Simulation summary

crystal & space group & system & theory & remark & result \\
\hline
gas-phase dissociative electron attachment e⁻ + SnMe(NMe2)2 → Sn(NMe2)2 + CH3⁻ & - & - & r2SCAN-D4//ωB97X-D3(BJ) & not checked against measurements & thermochemical threshold energy at 0 K 1.05 eV \\
amorphous InGaZnO$_4$ with 6.9 OH per 100 Å² of surface & - & reaction [C4H9S]* + Ru(tmm)(CO)3 → [C4H9S]Ru(tmm)(CO)2* + CO (Ru(tmm)(CO)3 = tricarbonyl(trimethylenemethane)ruthenium) at a full inhibitor layer of butanethiol (bound by BuSH + OH* → C4H9S* + H2O; 5.2 per nm²), less one molecule per cell,, 1.16 nm² cell, gas at 10 Pa & transition-state theory on optB88-vdW//r2SCAN+rVV10 & not checked against measurements; an unconfirmed saddle; one patch of a glass that a learned potential made; the separated products may be too high; the slab has a lower form; with estimated vibrations & log10 of the net rate per site in s⁻¹, ignoring competing reactions (150 °C) -19.1; log10 of the net rate per site in s⁻¹, ignoring competing reactions (250 °C) -15.6; log10 of the net rate per site in s⁻¹, ignoring competing reactions (350 °C) -13.2 \\
θ-CuAl$_2$(001) slab with Al termination and a NH$_3$ adsorbate layer & - & 1.46 nm² cell & RPBE//rev-vdW-DF2 & not checked against measurements & mean adsorption energy per adsorbate (negative if bound) (0.7 per nm²) -0.58 eV; mean adsorption energy per adsorbate (negative if bound) (2.7 per nm²) -0.50 eV; mean adsorption energy per adsorbate (negative if bound) (4.1 per nm²) -0.37 eV; mean adsorption energy per adsorbate (negative if bound) (5.5 per nm²) -0.29 eV \\
AlN (wurtzite), Mg content 12.5% and W content 4.17% of cation sites & - & stress-free, one quasi-random Al40Mg6W2N48 cell & r2SCAN+rVV10 & - & density 3.635 g/cm³; effective polar phonon frequency (perpendicular to c) 630 cm-1; effective polar phonon frequency (along c) 558 cm-1 \\
gas-phase reaction Al(CH3CH(CH2)CH3)2F → AlF + CH3CH(CH3)CH2CH2CH(CH3)CH3 & - & - & optB88-vdW//PBE0-D3(BJ) & not checked against measurements & reaction enthalpy at 298 K 70.0 kJ/mol \\
Si(001)-(2×1):H at an in-plane strain of +3.0% & - & reaction BH3(g) + H* → BH2* + H2(g) (exchange with a surface group; the two bonds swap partners) at a surface Si atom, 2.51 nm² cell & r2SCAN+rVV10 & not checked against measurements; a higher saddle may lie on the way; the saddle covers only a later part of the step & activation barrier (from the adsorbed state) 0.77 eV; transition-state energy (relative to the separated reactants) -0.10 eV; reverse barrier (from the adsorbed products) 0.06 eV; overall barrier (largest rise from any state to a later one, desorption included) 0.77 eV \\
W(110) bearing 8.0 terrace F per nm² & - & etch step *WOF + *F → WOF2(g) (the W is an adatom, and takes F from the terrace), 1.13 nm² cell & r2SCAN+rVV10 & not checked against measurements; a structure isn't fully relaxed; its electronic state is in doubt; other bonds change too; the open-shell product is less sure; the product is barely a minimum & desorption energy of the gaseous product 4.01 eV \\
In-site Be in free-standing InSe single layer & - & - & rev-vdW-DF2 & such values missed their lab check & transition level above valence band (+1/0) 0.56 eV; transition level below conduction band (+1/0) 0.90 eV; transition level relative to the vacuum level (+1/0) -5.60 eV; transition level above valence band (0/-1) 0.85 eV; transition level below conduction band (0/-1) 0.61 eV; transition level relative to the vacuum level (0/-1) -5.31 eV \\
peroxide defect formed by hole self-trapping (charge state +2) in amorphous In-Ga-Zn-O (In:Ga:Zn = 3:1:2) & - & on atoms within a few Å of an O site at the top of the valence band, originally bonded to Zn at 1.86 Å, Zn at 1.92 Å, Zn at 1.96 Å & r²SCAN & a learned potential made the glass; not checked against measurements, and a related check on crystals missed; a single hole may be bound too weakly; one site in one model; the holes would rather be in the valence band & effective correlation energy U 0.10 eV \\
Cu$_2$O(100) with a bridging OH density of 5.6 nm⁻², as a model of the native oxide on Cu & - & reaction C3H9OSi* + H* → C3H10OSi at a full inhibitor layer of (dimethylamino)trimethylsilane (bound by SiMe3(NMe2) + H* → SiC3H9* + C2H7N; 2.8 per nm²), 1.43 nm² cell & transition-state theory on rev-vdW-DF2//r2SCAN+rVV10 & r2SCAN+rVV10 missed its lab check on layers' densities and losses; a lower path may exist; an unconfirmed saddle; with estimated vibrations & Arrhenius activation energy of the forward reaction (250 °C) 1.90 eV; log10 of the rate constant of the forward reaction in s⁻¹ (250 °C) -4.8; log10 of the reverse rate constant in s⁻¹ (250 °C) 12.0 \\
monoclinic ZrO$_2$ & P2$_1$/c, No. 14 & Nb$_\text{Zr}$–C$_\text{O}$ complex, charge -1, at a 4-fold site of O, C1 symmetry, local vibrational mode: the only one, mainly a stretch of Nb-C & r²SCAN & - & share of the mode's kinetic energy (on the defect's C) 0.81; share of the mode's kinetic energy (on a Nb 1.93 Å from the defect's C) 0.03 \\
Ru$_2$Sc & P6$_3$/mmc, No. 194 & - & RPBE & not checked against measurements & squared Drude plasma energy (along a) 11.9 eV²; squared Drude plasma energy (along c) 22.0 eV² \\
wurtzite ZnO with Mg on 16.7% of the cation sites & - & stress-free, one quasi-random Zn40Mg8O48 cell, lowest unconstrained path found for polarization reversal in 48 formula units & HSE06 on r2SCAN+rVV10 geometries & - & computed band gap (at the transition state) 2.97 eV \\
Mo(110) with 8.0 O per nm² on its terrace & - & etch step *MoO2 + *O → MoO3(g) (the Mo is an adatom, and takes O from the terrace), 1.12 nm² cell & r2SCAN+rVV10 & - & zero-point correction to the reaction energy (to the separated products) -0.03 eV \\
dissociative electron ionisation of an isolated SiFClBrI molecule giving neutral SiClBrI, F⁺ and 2 outgoing electrons & - & - & B2GP-PLYP-D3(BJ)//ωB97X-D3(BJ) & not checked against measurements & thermochemical threshold energy at 0 K 23.66 eV \\
dissociation of adsorbed CH$_3$C(O)CCHC(CCH)CH(CH)CH$_2$ into adsorbed CH$_3$C(O)CCHC(CCH)CH(C)CH$_2$ and H on Ru(10$\bar{1}$5) & - & - & r2SCAN+rVV10//rev-vdW-DF2 & the same calculation in rev-vdW-DF2 missed its lab check & activation barrier from the adsorbed reactant 0.42 eV \\
amorphous In-Ga-Zn-O (In:Ga:Zn = 1:3:6) & - & Ga atom (bonded to 4 O; 3.64 Å from the defect) at an O vacancy holding one H (charge -1; as H on metal; the missing O was bonded to 1 Ga and 3 Zn; nearest metals Ga at 1.7 Å, Zn at 2.0 Å, Zn at 2.7 Å, Zn at 3.1 Å and Zn at 3.2 Å) & LAK on r2SCAN geometries & such values missed their lab check; a learned potential made the glass; it may ionize in a larger cell; metals trap two of the electrons, and in HSE06 such forms are almost never as stable as charge +1 & quadrupole coupling C_Q of ⁷¹Ga -13.4 MHz \\
4H-SiC & P6$_3$mc, No. 186 & Cr$_\text{i}$ & r²SCAN & a lower state may be missing & local moment on the Cr atom (charge +1, in its PAW sphere) 0.78 μB \\
gaseous GeH3 & - & name: germyl radical & ωB97M-V//ωB97X-D3(BJ) & - & change in the cation's energy on relaxing from the neutral's geometry -0.79 eV; change in the anion's energy on relaxing from the neutral's geometry -0.56 eV \\
monolayer H-MoTe2 on a polar monolayer of α-In2Se3-type Ga2S3 & - & 1×1 on 1×1 cells, the polar layer strained to fit, the polar layer's dipole towards H-MoTe2, which lies on its fourfold side & rev-vdW-DF2 & not checked against measurements & valence band offset (H-MoTe2's edge minus the polar layer's) 0.217 eV; valence band edge of H-MoTe2 relative to the vacuum below the polar layer -6.557 eV; conduction band offset (H-MoTe2's edge minus the polar layer's) -0.233 eV; conduction band edge of H-MoTe2 relative to the vacuum below the polar layer -5.400 eV \\
amorphous indium-zinc oxide (1:3 In:Zn) & - & O atom (bonded to 4 Zn; 3.43 Å from the defect) at an O vacancy holding one H (charge +1; as H on metal; the missing O was bonded to 1 In and 3 Zn; nearest metals Zn at 1.9 Å, In at 2.1 Å, Zn at 2.3 Å, Zn at 2.8 Å and Zn at 3.2 Å) & LAK on r2SCAN geometries & such values missed their lab check; a learned potential made the glass & quadrupole coupling C_Q of ¹⁷O -1.69 MHz \\
Li2RhAl & F-43m & - & TASK & not checked against measurements & ballistic conductance per area (across the (001) plane) 0.794 ×10¹⁵ S/m²; ballistic conductance per area (across the (110) plane) 0.747 ×10¹⁵ S/m²; ballistic conductance per area (across the (111) plane) 0.757 ×10¹⁵ S/m²; ballistic conductance per area (mean over all planes) 0.769 ×10¹⁵ S/m² \\
Pt & Fm$\bar{3}$m, No. 225 & H$_\text{i}$, most stable site, H taken from H2 gas & PBEsol on rescaled r2SCAN geometries & run without spin, though r2SCAN would give the crystal moments & solution energy (without zero-point energy) 0.46 eV; solution energy (with zero-point energy from r2SCAN) 0.48 eV \\
gas-phase reaction Zn(iPr)2 → ZnH(iPr) + propene & - & - & transition-state theory on CCSD(T)//PBE0-D3(BJ) & not checked against measurements & log10 of the high-pressure rate constant in s⁻¹ (200 °C) -7.5; log10 of the high-pressure rate constant in s⁻¹ (300 °C) -3.9; log10 of the high-pressure rate constant in s⁻¹ (400 °C) -1.3 \\